First-principles data

Compound	System	Method	Remark	Result
a-Zn0.63In0.24Ga0.13O1.19	-	r²SCAN+rVV10	a learned potential made the glass	harmonic heat capacity (100 K) 0.212 J/(g K); harmonic heat capacity (150 K) 0.301 J/(g K); harmonic heat capacity (200 K) 0.367 J/(g K); harmonic heat capacity (250 K) 0.415 J/(g K); harmonic heat capacity (300 K) 0.449 J/(g K); harmonic heat capacity (400 K) 0.491 J/(g K)
amorphous Si89La11 oxide	-	r²SCAN+rVV10	a learned potential made the glass	density 2.75 g/cm³
a-Si0.59Al0.25Ti0.16O1.875	-	r²SCAN+rVV10	a learned potential made the glass	density 2.641 g/cm³; Young's modulus 82.308 GPa; mean coordination of the cations 4.195; mean bond length 1.704 Å; formation energy -3.046 eV/atom
a-Si0.65Mg0.35O1.65	-	r²SCAN+rVV10	a learned potential made the glass	density 2.579 g/cm³; Young's modulus 82.008 GPa; mean coordination of the cations 4.220; mean bond length 1.775 Å; formation energy -2.960 eV/atom
a-Hf–Si–O (16.7 at.% Hf, 16.7 at.% Si and 66.7 at.% O)	Ba atom occupying a Hf site, average over sites	HSE	this method missed its lab check; a learned potential made the glass; only 1 of 6 sites gave a value	vertical level above valence band (charge -1 to 0) 0.36 eV; vertical level below conduction band (charge -1 to 0) 5.52 eV
amorphous Zr58Hf42 oxynitride with 30% N	-	r²SCAN+rVV10	a learned potential made the glass	density 7.47 g/cm³
a-Si0.44C0.19O0.07H0.3 (2.209 g/cm3)	-	r²SCAN+rVV10	a learned potential made the glass; this method failed its lab check; its conductivities tend to be low	Allen-Feldman thermal conductivity (600 K) 0.731 W/(m K)
amorphous Hf40Sc34Zr26 oxynitride with 29% N	-	r²SCAN+rVV10	a learned potential made the glass	density 6.844 g/cm³; Young's modulus 151.483 GPa; mean coordination of the cations 5.974; mean bond length 2.135 Å; formation energy -3.124 eV/atom
a-Al0.6Hf0.31Ta0.09O1.745	-	r²SCAN+rVV10	a learned potential made the glass; this method failed its lab check; its conductivities tend to be low	Allen-Feldman thermal conductivity (600 K) 1.13 W/(m K)
a-Al0.67Ta0.33O1.83	-	r²SCAN+rVV10	a learned potential made the glass	density 5.274 g/cm³; Young's modulus 137.629 GPa; mean coordination of the cations 5.005; mean bond length 1.882 Å; formation energy -3.136 eV/atom
a-Ge0.09Sb0.29Te0.62	-	r²SCAN+rVV10	a learned potential made the glass	mean Born charge (Ge) 2.23 e; mean Born charge (Sb) 3.32 e; mean Born charge (Te) -1.87 e
a-Ge0.14Sb0.36Te0.5	-	r²SCAN+rVV10	a learned potential made the glass	density 5.79 g/cm³